- AgCuS [Pnma]: r2SCAN + SOC (remark: The undoped crystal's own electrons and holes change the coefficient by 10 μV/K or more up to 10¹⁸ per cm³ at 600 K and up to 10¹⁹ at 900 K, and the second set's often at heavier doping and lower temperature too. Those values, of which some even have their sign reversed, hang on the gap, and on giving electrons and holes the same relaxation time. r2SCAN usually makes a gap too narrow) intrinsic Seebeck coefficient at 300 K with DOS scattering 388 μV/K, intrinsic Seebeck coefficient at 600 K with DOS scattering 59 μV/K, intrinsic Seebeck coefficient at 900 K with DOS scattering -5 μV/K
- TeS [P1], at 300 K: r2SCAN+rVV10 median phonon group velocity (heat-carrying modes, κ_max direction) 1.7 km/s
- Sc2Pt2Sn [P4/mbm]: DFT (r2SCAN) V_zz at the Pt nucleus 26.4 ×10²¹ V/m², (V_xx − V_yy)/V_zz at the Pt site 0.57
- η-Ni3Ti, n-type conduction: r2SCAN + SOC (remark: The undoped crystal's own electrons and holes change the coefficient by 10 μV/K or more up to 10²¹ per cm³ at 300 K, up to 10²¹ at 600 K and up to 10²¹ at 900 K, and the second set's often at heavier doping and lower temperature too. Those values, of which some even have their sign reversed, hang on the overlap, and on giving electrons and holes the same relaxation time) S at carrier concentration 1e+20 cm⁻³ and T = 600 K 1 μV/K
- Ba2Si3O8 [P21/c], As on Si's site, site 4e at 0.15 0.18 0.39, in the growth that favours it most: r2SCAN with HSE06 band edges formation energy (E_F = E_g/2) 1.06 eV
- Bi2O8OsSr [Cmmm]: r2SCAN shifted to the HSE06 gap coefficient of direct absorption for 589 nm light 23 per μm
- AuPd3Te6 [R3]: r2SCAN+rVV10 V_zz at the Au nucleus 3.95 ×10²¹ V/m², (V_xx − V_yy)/V_zz at the Au site 0.00, size of the Au NMR quadrupolar coupling C_Q 52.2 MHz, highest nuclear quadrupole resonance frequency of gold 26.1 MHz
- AlTi2V [Cmcm]: r2SCAN + SOC magneto-crystalline anisotropy energy density K_MCA 0.025 MJ/m³, magnetic anisotropy energy (MAE) 0.0098 meV per magnetic atom, μ₀H_K 0.18 T, dimensionless magnetic hardness (κ) 0.52, upper bound on (BH)_max 23 kJ/m³
- RbLaW2O8 [C2/m], Rb on La's site, in the growth that favours it most: r2SCAN with HSE06 band edges ΔE_f(q = -1) with the Fermi energy at the VBM 5.43 eV, ΔE_f(q = -2) with the Fermi energy at the VBM 6.61 eV
- ZrPt3 on CdZnTe2(001): DFT (r2SCAN) interface energy per unit area 1.27 J/m2
- VWCoIr [Pmmm]: r2SCAN + SOC Co orbital moment for magnetization along the a axis 0.053 μ_B, Ir orbital moment for magnetization along the a axis 0.034 μ_B, Ir orbital moment for magnetization along the c axis 0.024 μ_B
- GaIr2Mg3Y3 [P-62m], Ir-193 Mossbauer data: DFT (r2SCAN) quadrupole splitting ΔE_Q of Ir 2.04 mm/s, V_zz at the Ir nucleus 13.2 ×10²¹ V/m², (V_xx − V_yy)/V_zz at the Ir site 0.00